Calculated properties

[DFT (PBEsol)] RbAuSe in Cmcm, (100) surface, 13.5 Å film: electron affinity = 2.69 eV
[HSE06 hybrid DFT] ErNiC2 in Amm2: theoretical band gap = 0.00 eV
[HSE06 hybrid DFT] ZrSe3 in P2_1/m, chromium-on-selenium substitution (Cr(Se)) (site 1 of 3), 1 in 24 (remark: doubtful: the moment doesn't fit the electron count, so bands are partly filled on this k-mesh): theoretical E_LUMO − E_HOMO = 0.000 eV, net spin magnetisation per cell = 3.001 μ_B, highest spin moment of any atom = 3.592 μ_B
[r2SCAN+SOC] ordered W0.5Mo0.5Ge(11-20) surface in P-6m2, 9.5 Å film (remark: doubtful: it includes the strain energy of another functional's geometry): surface energy per unit area = 2.14 J/m²
[HSE12s] V4W5 in C2/m, (001) surface, 19.5 Å film: work function = 3.48 eV
[HSE06 hybrid DFT] Zn4P6N12Se in I-43m, neutral vacant nitrogen site (Va(N)), 46-atom cell: theoretical widest gap in the density of states around EF = 1.623 eV, theoretical E_LUMO − E_HOMO = 1.623 eV, net spin magnetisation per cell = 1 μ_B, highest spin moment of any atom = 0.126 μ_B
[DFT (PBEsol)] BiSbSeTe2, P substituting for Sb in a sheet, 1 in 7 (remark: doubtful): VBM depth below vacuum = 5.10 eV
[r2SCAN meta-GGA] Ti3Zn2O in P4_132, gallium-on-zinc substitution (Ga(Zn)), 1 in 8: N(E) within ~0.4 eV of EF = 0.785 states/eV per atom
[r2SCAN+D3(BJ)-ATM] LaAu3In4 in P4/mmm: N(E) within ~0.4 eV of EF = 0.410 states/eV per atom
[MACE-MPA-0 (machine-learned potential)] CaMg2P2O8 in P-3: bulk modulus K = 79 GPa
[SevenNet-0 (machine-learned potential)] KCrSeTe in R3m: lowest ω_opt(Γ) (< 0 if imaginary) = 82.50 cm-1
[MS1] LaLuNb2O8 in P2, neutral Li interstitial, 24-atom cell: net spin magnetisation per cell = 1.001 μ_B, highest spin moment of any atom = 0.310 μ_B
[DFT (PBEsol)] Ca2MgS3 in Immm: bulk modulus K = 66 GPa
[r2SCAN meta-GGA] CaInGe in P6_3/mmc, tantalum-on-calcium substitution (Ta(Ca)) (next to 6 Ge), 25% Ta (remark: doubtful): c = 16.22 angstrom
[HSE06 hybrid DFT] ZnGaNO in Pmc2_1: theoretical band gap = 2.65 eV
[DFT (PBEsol)] Ti6C3N2 in C2/m (remark: without LO-TO splitting): highest optical phonon frequency at Γ = 743 cm-1
[optB88-vdW] Ba2IrNiZn6(10-10) surface in R-3m, 7.6 Å film: N(E) within ~0.2 eV of EF = 0.444 states/eV per atom
[HSE06 hybrid DFT] CsSrF3 in Pm-3m, S substituting for F, 1 in 21: theoretical widest gap in the density of states around EF = 3.736 eV, theoretical E_LUMO − E_HOMO = 1.991 eV, net spin magnetisation per cell = 1 μ_B
[r2SCAN meta-GGA] YRh4CuGa2 in P4/mmm, tin-on-gallium substitution (Sn(Ga)) (14-fold site), 1 in 8: energy of substitution = -0.12 eV
[r2SCAN meta-GGA] YPtZnAl2(100) surface in I4mm, 6.1 Å film: surface energy per unit area = 1.52 J/m²
[HSE12s] LaY4Al2 in R-3m, (10-11) surface, 13.5 Å film: theoretical band gap = 0.00 eV
[r2SCAN meta-GGA] Y3NbRu4(110) surface in P4/mmm, 11.6 Å film: avg. NN distance rNN = 2.749 angstrom, slab thickness d between the centres of the outermost atoms = 9.793 angstrom, shortest interatomic distance = 2.530 angstrom
[DFT (PBEsol)] BaVO3Cl in Pnma, nitrogen-on-oxygen substitution (N(O)) (2-fold site), 1 in 24: net spin magnetisation per cell = 1 μ_B, highest spin moment of any atom = 0.407 μ_B
[r2SCAN meta-GGA] CsPbTlBr6(11-20) surface in P312, 15.1 Å film: avg. NN distance rNN = 2.840 angstrom, slab thickness d between the centres of the outermost atoms = 13.92 angstrom, shortest interatomic distance = 2.550 angstrom